Formula; Symmetry; Case; Functional; Remark; Result
Cu; Fm-3m; Nᵢ⁰ center, 27-atom supercell, referenced to the pure elements; RPBE; doubtful: it includes the strain energy of another functional's geometry; ΔE_f 2.88 eV
TlInS₂-III; -; (11-20) facet, 3.8 Å thick layer; DFT-PBEsol; -; E_surf 0.24 J/m²
Al1 B2 V2; Cmmm; -; DFT-r2SCAN; -; "a 2.973 Å; unit cell dimension b 11.13 Å; c-axis length 3.095 Å; ρ 4.878 g/cm³; mean distance to the closest neighbouring atom 2.064 Å; V–neighbour distance averaged over the 6 closest atoms 2.251 Å"
Ga1 In2 N3; P3m1; V_Ga⁰ center (site 1 of 2), supercell size: 36 atoms; DFT-PBE; -; "average displacement of first-nearest-neighbor atoms away from the defect site 0.516 Å; maximum atomic displacement in the host lattice 0.582 Å"
Ba2 Cl3 Mg2 P3 Sr2; Cm; -; DFT-PBEsol; -; V/N 29.5 Å^3/atom
SrSe; I4/mmm; La substituting for Sr, under +3% of biaxial strain in the (001) plane, 1 in 16; DFT-HSE06; doubtful; "net spin magnetic moment per cell 0.248 μB; maximum atom-resolved spin moment 0.042 μB"
C-type Lu₂Si₂O₇; -; (110) facet, 16.0 Å thick layer; PET-OMat-S (machine-learned potential); -; E_surf 0.97 J/m²
zinc-blende AlP; -; (110) facet, 7.7 Å thick layer; DFT-PBEsol; -; electron affinity 4.49 eV
Br1 Fe2 P1; P4mm; isolated sheet, number of layers: 1; rev-vdW-DF2; -; "mean distance to the closest neighbouring atom 2.361 Å; separation of the outermost nuclei along the surface normal 3.383 Å; a 3.485 Å"
ordered Mg₀.₂Zn₀.₈O; R3m; Znᵢ⁰ center, 30-atom supercell, referenced to the pure elements; SevenNet-l3i5 (machine-learned potential); -; ΔE_f 3.09 eV
monoclinic ZrO₂; P2₁/c; (010) facet, 10.4 Å thick layer; DFT (LDA); -; valence band maximum below the vacuum level 3.92 eV
Fe2 Mn1; P-3m1; (0001) facet, 7.3 Å thick layer; SevenNet-l3i5 (machine-learned potential); -; E_surf 1.96 J/m²
B1 Ga1 Sb2; P-4m2; Bᵢ⁰ center, supercell size: 32 atoms; DFT-HSE06; -; "net spin magnetic moment per cell 0.999 μB; maximum atom-resolved spin moment 0.136 μB"
Ge1 Sb2 Se2 Te2; R3m; isolated sheet, number of layers: 1; rev-vdW-DF2; doubtful; electron affinity 5.24 eV
C1 Ge3 Pb2 Si1 Sn1; Amm2; (010) facet, 12.4 Å thick layer; DFT-PBE; -; E_vac − E_F 4.43 eV
Al2S3; R-3c; -; MACE-MPA-0 (machine-learned potential); -; V/N 17.6 Å^3/atom